DFT results

PBEsol predicts that the (110) surface of VRh3Ga2 [P4/mmm] (8.0 Å film) has a mean density of states in a window of roughly ±0.2 eV centred on E_F of 0.665 states/eV per atom.
PBEsol predicts that LiInSi₂O₆ clinopyroxene(001) surface (10.1 Å thin film) has an ionization energy of 6.1 eV.